Simulation summary

- PbH3Br (Cmc21), at 7.5 GPa: r2SCAN meta-GGA hole mass (harmonic mean over directions) 0.667 m_e
- C12H18Cd2Cl4N6Te2 (P-1, triclinic): OFR2 hole mass (harmonic mean over directions) 1.652 m_e
- AgCN (silver cyanide) (P6mm, hexagonal): r2SCAN meta-GGA hole mass (harmonic mean over directions) 1.410 m_e
- Sr3NbN3 (Cmcm, orthorhombic): DFT (PBEsol) (remark: doubtful) hole mass (harmonic mean over directions) 1.277 m_e